According to r2SCAN meta-GGA, the (114) face of B2 Mg3 N4 in Ccce has a surface formation energy of 0.86 J/m².
At the r2SCAN meta-GGA level, B2 Na1 Rh2 in Fddd shows a mass density of 5.95 g/cm^3, an E_coh of 5.20 eV/atom and a density of states at the Fermi energy of 0.212 per eV per atom.
According to HSE06 hybrid DFT, ordered Mg₀.₅Zn₀.₅BeSe₂ in Pc has a calculated minimum direct energy gap of 3.71 eV.
According to r2SCAN meta-GGA, the (001) surface of Ta2WPt in P4/nmm has a non-dissociative H₂O adsorption energy with the r2SCAN functional of -0.50 eV.
At the r²SCAN+U level, La2 Mo1 O6 in C2/c shows a formation energy of -3.15 eV/atom.
At the r²SCAN+rVV10 level, Cs1 K1 O1 in P2₁3 shows a formation energy of -1.16 eV/atom.
According to HSEsol, Cu2 Sc1 Te4 Y1 in P2/m has a calculated band gap E_g of 0.73 eV.
According to r2SCAN meta-GGA, the (011̄8) face of Sr₃(AsO₄)₂ (strontium arsenate) in R3̄m has a surface formation energy of 0.78 J/m².
According to r2SCAN meta-GGA, Ge1 O6 Sn2 in P2₁/c has a bulk elastic modulus of 212 GPa.
According to r2SCAN meta-GGA, Al5 Nb6 Zr1 in P6/mmm (remark: the magnetic order is undecided) has a largest atomic magnetic moment of 0.24 μ_B, a μ_0M_s of 0.00 T, a magnitude of the spin polarization at the Fermi level of 0.00 % and an energy of the lowest non-ferromagnetic order relative to the ferromagnetic state of -1 meV per magnetic atom.
At the r²SCAN+U+rVV10 level, Cu1 O7 S2 in C2/c shows a mass density of 3.20 g/cm^3 and a formation energy with respect to competing phases of -28 meV/atom.
At the r²SCAN+rVV10 level, Ca1 Hg1 Te2 in C2/m shows a shear modulus of elasticity of 13 GPa and a Young's modulus E of 33 GPa.